{"compound": "bilayer CsHg5Cl11", "method": "r²SCAN+rVV10", "interfacial work of separation [J m-2]": 0.369, "ks [GPa/nm]": 17.2, "vertical distance between the layers' facing surface atoms [angstrom]": 0.791}